gas-phase ion-pair formation e⁻ + TaCl5(PMe3) → TaCl5⁻ + PMe3⁺ + e⁻
functional: B2GP-PLYP-D3(BJ)//ωB97X-D3(BJ)
remark: not checked against measurements
0 K thermochemical limit for the reaction: 6.81 eV